Task: estimate the binary-encounter-Bethe (BEB) theory on G0W0 levels//ωB97X-D3(BJ) result for gaseous Te(NEtMe)2 (name: bis(ethylmethylamido)tellurium) (remark: not checked against measurements).
Answer: electron ionization (EI) cross-section peak energy 68 eV

Task: estimate the binary-encounter-Bethe (BEB) theory on G0W0 levels//ωB97X-D3(BJ) result for gaseous B(SH)2 (name: bis(sulfanyl)boron) (remark: not checked against measurements).
Answer: electron ionization (EI) cross-section peak energy 61 eV